Computed values

thermal ALD of Ni on Ni(111) from NiCl2, then chd, doses: 10 Pa for 2 s then 100 Pa for 10 s, with 5 s purges, chd: 1,3-cyclohexadiene by a mean-field microkinetic model on optB88-vdW//rev-vdW-DF2 (worse than guessing on published processes) (remark: this model missed its lab check; growth may be false or begin too cold, as the functionals may put it too far downhill; no growth of Ni) => net Ni deposition per ALD cycle at 100 °C 0.00 atoms/nm²
thermal ALD of NiSi on Ni/Si-terminated NiSi(010) (axes b < a < c) from NiCp(NO), then SiHCl3, then H2, doses: 10 Pa for 2 s then 100 Pa for 10 s then 100 Pa for 10 s, with 5 s purges by a mean-field microkinetic model on r²SCAN+rVV10//rev-vdW-DF2 (worse than guessing on published processes) (remark: this model missed its lab check; growth from the precursor alone may be false; the model has no sink for the precursor's carbon, so any that stays limits growth; some by-products' volatility is assumed; saturation is unsure, as dense layers rebuild the surface; no growth of NiSi, with solid Si3N4 favoured; that may be false, as this functional puts deposition too far uphill; not yet steady) => net Ni deposition per ALD cycle at 200 °C 0.022 atoms/nm², net Si deposition per ALD cycle at 200 °C 0.010 atoms/nm²